Calculated properties

According to DFT-r2SCAN, the (001) face of monoclinic AgMg11La in No. 12 (outermost layer a half-occupied layer of MgAg, subsurface 2 Mg) has an electron work function of 3.68 eV.
At the DFT-r2SCAN level, the (100) face of tetragonal Ga2Ru2Mg in No. 127 (outermost layer a half-occupied layer of Mg, subsurface Ga) shows an electron work function of 3.85 eV.
At the DFT-r2SCAN level, the (110) surface of VWO4 in Cmmm (ending in O over V) shows an electron work function of 5.38 eV.
According to r2SCAN+rVV10, the (20-1) face of monoclinic Sc4Te5Se in No. 12 (outermost layer a half-occupied layer of Te, subsurface 2 Sc) has an electron work function of 5.34 eV.
At the DFT-r2SCAN level, the (01-12) face of rhombohedral Zn2Zr3Y2 in No. 160 (outermost layer Y, subsurface Zr) shows an electron work function of 3.19 eV.
In experiments on Ta (Im-3m), the work function is 4.1 eV (single crystal, (100) face, recommended from several methods). At the DFT-r2SCAN level, the (100) face of tetragonal Ta in No. 136 (outermost layer Ta, subsurface 2 Ta) shows an electron work function of 3.92 eV.
According to DFT-r2SCAN, the (100) face of tetragonal Al8Mn4Tb in No. 139 (outermost layer Al, subsurface Al and 4 Mn) has an electron work function of 4.46 eV.
At the r2SCAN+rVV10 level, the (101) face of orthorhombic BiBa2Sb2 in No. 71 (outermost layer Ba, subsurface 2 Sb) shows an electron work function of 2.43 eV.
At the DFT-r2SCAN level, the (113) surface of Ti3Ta3Si4 in Amm2 (ending in Ti over 2 Si) shows an electron work function of 4.38 eV.
According to DFT-r2SCAN, the (10-10) face of hexagonal Al3Pd2Ca in No. 191 (outermost layer a half-occupied layer of Al, subsurface Pd) has an electron work function of 4.16 eV.
At the DFT-r2SCAN level, the (101) face of tetragonal GaCo4Mn3 in No. 139 (outermost layer a half-occupied layer of Ga, subsurface Co) shows an electron work function of 4.46 eV.
According to DFT-r2SCAN, the (211) face of cubic Sn4Ir4Sr3 in No. 217 (outermost layer IrSn (out of SrIrSn), subsurface 2 Ir) has an electron work function of 3.87 eV.